Simulation summary

Crystal & Symmetry & Functional & Lowest zone-center optical phonon frequency (negative if imaginary) [1/cm] \\
\hline
CuIn2SnBi & P3m1 & DFT (r2SCAN) & 45.19 \\